Calculated properties

EAM (force field) predicts that PtPd₆Au₂ [C2/m] has a lowest zone-centre optic mode frequency (negative when imaginary) of 61.84 cm-1.

TM predicts that substitutional O on the N site (next to 3 Mo and 3 Zr) in ZrMoN₂ [Pnma] (1 out of 16) has a density of states within about 0.4 eV of the Fermi energy of 0.304 states/eV per atom.

r2SCAN+SOC gives substitutional Cl on the Te site (next to 3 Pd) in HfPdTe₄ [P3̄m1] (1 out of 16) a density of states within about 0.4 eV of the Fermi energy of 0.370 states/eV per atom.

PET-MAD-S 1.6 (machine-learned potential) predicts that MoIr₄Rh₂Ga [P4/mmm] has a Debye temperature (elastic) of 409.0 K.